At the r2SCAN level, Ge4Ir3PtSr2 (No. 115) shows an Im ε_inter at ħω = 3 eV of 7.4 and an Im ε_inter at ħω = 5 eV of 5.9. According to r2SCAN, Pt12In3Bi (P4/mmm) has an Im ε_inter at ħω = 3 eV of 19 and an Im ε_inter at ħω = 5 eV of 6.8. At the r2SCAN level, SmPt3B (P4mm) shows an Im ε_inter at ħω = 0.5 eV of 12, an Im ε_inter at ħω = 0.75 eV of 23, an Im ε_inter at ħω = 1 eV of 33, an Im ε_inter at ħω = 1.25 eV of 34, an Im ε_inter at ħω = 1.5 eV of 35 and an Im ε_inter at ħω = 2 eV of 36. According to r2SCAN, AlCa2Ir2Zn (No. 72) has an Im ε_inter at ħω = 3 eV of 13 and an Im ε_inter at ħω = 5 eV of 4.5. At the r2SCAN level, LaNiRhSi2 (No. 129) shows an Im ε_inter at ħω = 3 eV of 11 and an Im ε_inter at ħω = 5 eV of 10. At the r2SCAN level, BiP2Pd7 (No. 139) shows an Im ε_inter at ħω = 0.5 eV of 45, an Im ε_inter at ħω = 0.75 eV of 50, an Im ε_inter at ħω = 1 eV of 52, an Im ε_inter at ħω = 1.25 eV of 29, an Im ε_inter at ħω = 1.5 eV of 21 and an Im ε_inter at ħω = 2 eV of 15. According to r2SCAN, BaFeZnGa2 (P4/mmm) has an Im ε_inter at ħω = 3 eV of 15 and an Im ε_inter at ħω = 5 eV of 5.8. According to r2SCAN, Au3Pt2Sc3 (No. 189) has an Im ε_inter at ħω = 3 eV of 10 and an Im ε_inter at ħω = 5 eV of 9.3. According to r2SCAN, Al8AuRh2 (No. 12) has an Im ε_inter at ħω = 0.5 eV of 61, an Im ε_inter at ħω = 0.75 eV of 44, an Im ε_inter at ħω = 1 eV of 33, an Im ε_inter at ħω = 1.25 eV of 30, an Im ε_inter at ħω = 1.5 eV of 24 and an Im ε_inter at ħω = 2 eV of 22. At the r2SCAN level, Ba2CuPd4Sn3 (No. 115) shows an Im ε_inter at ħω = 3 eV of 7.3 and an Im ε_inter at ħω = 5 eV of 5.3. According to r2SCAN, Mg2Al17 (R-3m) has an Im ε_inter at ħω = 3 eV of 7.5 and an Im ε_inter at ħω = 5 eV of 1.6. At the r2SCAN level, Co2Hf3Rh (No. 65) shows an Im ε_inter at ħω = 3 eV of 15 and an Im ε_inter at ħω = 5 eV of 12. At the r2SCAN level, Mg3Ag12Ga (P4/mmm) shows an Im ε_inter at ħω = 0.5 eV of 64, an Im ε_inter at ħω = 0.75 eV of 22, an Im ε_inter at ħω = 1 eV of 10, an Im ε_inter at ħω = 1.25 eV of 4.7, an Im ε_inter at ħω = 1.5 eV of 3.0 and an Im ε_inter at ħω = 2 eV of 3.1. According to r2SCAN, BaPtGa6 (P4/mmm) has an Im ε_inter at ħω = 3 eV of 16 and an Im ε_inter at ħω = 5 eV of 6.5. According to r2SCAN, ScMgSn2 (I4/mmm) has an Im ε_inter at ħω = 3 eV of 16 and an Im ε_inter at ħω = 5 eV of 8.3. According to r2SCAN, Cu5Ga2Mg (No. 123) has an Im ε_inter at ħω = 0.5 eV of 43, an Im ε_inter at ħω = 0.75 eV of 13, an Im ε_inter at ħω = 1 eV of 6.7, an Im ε_inter at ħω = 1.25 eV of 3.2, an Im ε_inter at ħω = 1.5 eV of 1.9 and an Im ε_inter at ħω = 2 eV of 4.4.